Simulation summary

We ran GGA-PBEsol on TiCoCuAl (space group Pmmm) and found that its enthalpy of formation is -0.34 eV atom⁻¹.
When Mo2HfC3 (space group P-3m1, trigonal) is calculated with LAK, the enthalpy of formation is -0.26 eV atom⁻¹.
When CaSn2Te3 (space group Immm) is calculated with r²SCAN, the enthalpy of formation is -0.79 eV atom⁻¹.
We ran GGA-PBEsol on CuEuGe3 (space group I4mm, tetragonal) and found that its enthalpy of formation is -0.44 eV atom⁻¹.
We ran r²SCAN on SnHgCu2S2Te2 (space group C2, monoclinic) and found that its enthalpy of formation is -0.28 eV atom⁻¹.
When PtPd2Si2 (space group P4/mbm) is calculated with r²SCAN, the enthalpy of formation is -0.51 eV atom⁻¹.
We ran HSE06+D3(BJ) on I8BrCl3 (space group P1) and found that its enthalpy of formation is -0.43 eV atom⁻¹.
We ran GGA-PBEsol on GaIn2N3 (space group I-4m2, tetragonal) and found that its enthalpy of formation is -0.14 eV atom⁻¹.